Simulation summary

K2WAgF6 in No. 225 was studied in PET-MAD-S 1.6 (machine-learned potential), where its volume equals 17 Å³/atom.
CsCdI2Br in No. 47 (+1.2% axial strain in the [010] direction) was studied in DFT (LDA), where its lowest optical phonon at the zone centre (negative if imaginary) equals 18.60 cm⁻¹.
Within GLLB-SC, PbSiS4 in I-4 (at 3 GPa) is found to have a mean electron effective mass of 0.40 m_e.
ZrSiC2 in No. 156 was studied in DFT-PBE, where its theoretical smallest direct gap equals 0.318 eV.
Within DFT-PBEsol, Ag3Sb in No. 187 (+1% (0001) biaxial strain) is found to have a strain normal to the (0001) plane of -1.073 %.
silver bismuth sulfide in No. 166 was studied in SevenNet-l3i5 (machine-learned potential) (remark: without LO-TO splitting), where its highest zone-center phonon frequency equals 239 cm-1.
Within GW (G0W0 from PBE), AgAsO3 in No. 160 is found to have a theoretical smallest direct gap of 1.810 eV.
Within PET-MAD-S 1.6 (machine-learned potential), Hg2PBr in No. 160 is found to have a shear modulus (Hill average) of 11.33 GPa, a Young's modulus (Hill average) of 30.47 GPa, an elastic constant C11 of 66.49 GPa, an elastic constant C12 of 36.34 GPa, an elastic constant C13 of 12.12 GPa and an elastic constant C33 of 50.27 GPa.
W2MoC3 in No. 187 was studied in PET-OMat-S (machine-learned potential), where its elastic constant C44 equals 237.1 GPa, its Poisson's ratio (Hill average) equals 0.220, its longitudinal speed of sound in a polycrystal equals 7.311 km/s, its transverse speed of sound in a polycrystal equals 4.382 km/s and its elastic Debye temperature equals 658.8 K.
Be2TaVC2 in P-6m2 (+1.5% biaxial strain in the (10-10) plane, other dimensions held) was studied in PET-OMat-S (machine-learned potential), where its energy relative to the unstrained cell equals 7.696 meV/atom and its mean in-plane stress, positive in tension equals 8.830 GPa.
Nb2CGe in No. 194 (lattice parameters set to Nb2CIn values) was studied in DFT-PBEsol (remark: without LO-TO splitting), where its highest zone-center phonon frequency equals 620 cm-1.
ordered AlSb0.25As0.75 in No. 215 (-0.75% (001) biaxial strain) was studied in LDA+SOC, where its volume equals 24 Å³/atom.
Within DFT (LDA), ScMg in No. 221 (lattice parameters set to CeMg values) is found to have a density of states within about 0.2 eV of the Fermi level of 1.449 states/eV per atom and a mean Fermi velocity of 2.982 10⁵ m/s.
Within DFT-PBEsol, hexagonal molybdenum phosphide (+0.8% axial strain in the [0001] direction) is found to have a lattice constant a of 3.201 Å, a lattice constant c of 3.198 Å, a density of 7.429 g/cm³, a mean distance to the nearest neighbour of 2.444 Å, a shortest distance from P to its first shell of neighbours of 2.444 Å and a longest distance from P to its first shell of neighbours of 2.444 Å. In experiments on unstrained MoP (P-6m2), the density is 7.271 g/cm³ (X-ray). In experiments on unstrained MoP (hP2, P-6m2), a = 3.23 Å.
Within PET-MAD-S 1.6+D3(BJ) (machine-learned potential), cubic perovskite CsCdF3 in Pm-3m (+1% uniaxial strain along [110]) is found to have a volume of 18 Å³/atom.
TiW2 in No. 65 (+0.75% (001) biaxial strain) was studied in DFT-PBE, where its longest distance from Ti to its first shell of neighbours equals 3.199 Å and its strain normal to the (001) plane equals -0.846 %.